Computed values

[r2SCAN] europium indium aluminum germanide (EuInAlGe2) (P3m1): spin polarization around the Fermi energy = 83.26 %, G_VRH = 34.43 GPa, Young's modulus E in the Hill approximation = 85.75 GPa, elastic constant C11 = 113.0 GPa, elastic constant C12 = 37.39 GPa, elastic constant C13 = 31.14 GPa